First-principles data

When the Va_Y-N_O complex in bixbyite yttrium sesquioxide (charge -3, C1 symmetry) is calculated with PBEsol at r²SCAN's lattice, the mean distance from N to 2 Y neighbours (for the defect's N) is 2.221 Å.